Calculated properties

orthorhombic Na$_2$BeO$_2$ in #69 by r2SCAN meta-GGA -> total magnetic moment per atom 0.00 μB per atom
monoclinic ScTiSbO$_6$ in #14 by r²SCAN+rVV10 -> total magnetic moment per atom 0.00 μB per atom